Simulation summary

| compound | symmetry | case | theory | result |
|---|---|---|---|---|
| Nb2IrCo3 | R-3m | in the Zr2IrCo3 lattice | r²SCAN | average nearest-neighbor distance 2.592 Å; ⟨d⟩ from the Nb site to its 16 NNs 2.932 Å |
| In3AlN3As | Cm | - | HSE06 | mean atomic volume 16.5 Å^3/atom |
| SrCaMg4Zn2Sn2 | Amm2 | - | PET-MAD-S 1.6 (machine-learned potential) | bulk modulus B 40 GPa |
| K2NaAsBr2Cl4 | I4/mmm | - | HSE06 | calculated E_gap 3.65 eV |